First-principles data

[TM] B2 RuAl (Pm-3m), +1.5% shear strain between [001] and [110]: density of states within about 0.2 eV of the Fermi level = 0.789 states/eV per atom, mean Fermi velocity = 5.582 10⁵ m/s, energy relative to the unstrained cell = 1.311 meV/atom, shear stress = 2.114 GPa
[DFT-r2SCAN] Mo2CrMn3 (R-3m): density of states within about 0.2 eV of the Fermi level = 1.371 states/eV per atom
[DFT-PBEsol] Ni₂Cr (P6₃/mmc, hexagonal), on the lattice of CrRh2: density of states within about 0.2 eV of the Fermi level = 1.683 states/eV per atom, spin polarisation near the Fermi level = -12.50 %, largest spin moment on one atom = 0.309 μB
[DFT-r2SCAN] LiCd₉ (P4/mmm, tetragonal), on the lattice of Ag9Li: density of states within about 0.2 eV of the Fermi level = 0.285 states/eV per atom
[DFT-r2SCAN] Ni₃Ca₂As (R3̄m, rhombohedral): density of states within about 0.2 eV of the Fermi level = 0.543 states/eV per atom
[AM05] Ge3C (R-3m), +0.8% biaxial strain in the (0001) plane: density of states within about 0.2 eV of the Fermi level = 0.070 states/eV per atom
[AM05] Nb5Pd (Cmmm), +2% biaxial strain in the (010) plane: density of states within about 0.2 eV of the Fermi level = 0.882 states/eV per atom, energy relative to the unstrained cell = 11.29 meV/atom, mean in-plane stress, positive in tension = 5.261 GPa
[DFT (LDA)] VHf₃C₂Si₂ (P3m1, trigonal): density of states within about 0.2 eV of the Fermi level = 0.535 states/eV per atom, spin polarisation near the Fermi level = -0.34 %, largest spin moment on one atom = 0.102 μB
[DFT-HSE06] Al₂Pt₄HfY (P6̄m2, hexagonal): density of states within about 0.2 eV of the Fermi level = 0.478 states/eV per atom
[r2SCAN+rVV10] cubic Laves phase Cr₂Nb: density of states within about 0.2 eV of the Fermi level = 0.988 states/eV per atom
[DFT-HSE06] GaGd₃O (Pm3̄m, cubic), -1.2% uniaxial strain along [001] (remark: not the ground state): density of states within about 0.2 eV of the Fermi level = 0.456 states/eV per atom, spin polarisation near the Fermi level = 37.66 %, largest spin moment on one atom = 7.169 μB, energy relative to the unstrained cell = 1.118 meV/atom, uniaxial stress, positive in tension = -1.268 GPa
[r2SCAN+D3(BJ)-ATM+SOC] Al2Cu (Pmmm): density of states within about 0.2 eV of the Fermi level = 0.280 states/eV per atom
[r2SCAN+rVV10] Ga₂SeTe₂ (R3̄m, rhombohedral), on the lattice of Sb2SeTe2: density of states within about 0.2 eV of the Fermi level = 0.477 states/eV per atom
[DFT-HSE06] SnAuCu (I4/mmm, tetragonal): density of states within about 0.2 eV of the Fermi level = 0.245 states/eV per atom
[r2SCAN+rVV10] ZnSrSb (P6₃/mmc, hexagonal): density of states within about 0.2 eV of the Fermi level = 0.447 states/eV per atom
[SCAN] SnSi₄ (R3̄m, rhombohedral), on the lattice of GeSi4: density of states within about 0.2 eV of the Fermi level = 0.053 states/eV per atom